free-standing (010) slab of nonpolar orthorhombic (Pbcn) ZrO$_{2}$ with 6 cation layers, indexing cell: 5.0 × 5.6 × 5.2 Å, adsorbates: none
functional: HSE06 on r²SCAN+rVV10 geometries
remark: not checked against measurements
E$_{rel}$ of the parent crystal (reference: bulk monoclinic P21/c): 112.1 meV per cation

a free-standing (011) film of 8 cation layers cut from polar orthorhombic (Pca21) HfO2, polar axis c, with 1 × (O replaced by NH) on each face per 37 Å² cell
functional: r²SCAN+rVV10
remark: not checked against measurements
E$_{rel}$ of the parent crystal (reference: bulk monoclinic P21/c): 44.8 meV per cation

a free-standing (011) film of 12 cation layers cut from polar orthorhombic (Pca21) Hf0.5Zr0.5O2, polar axis c, Hf and Zr in alternate planes, bare, faces named by its polarization as cut
functional: r²SCAN+rVV10
remark: not checked against measurements
E$_{rel}$ of the parent crystal (reference: bulk monoclinic P21/c): 38.7 meV per cation